We ran r2SCAN on the (11-20) facet of trigonal RbCrVCl6 (P312) (12.4-Å-thick slab) and found that its calculated electronic band gap is 0.21 eV.

We ran r2SCAN on P_Li^0 in monoclinic LiCoPO4 (C2/c) (42-atom supercell) and found that its total spin moment per cell is 18 μ_B and its maximum site-projected spin moment is 2.663 μ_B.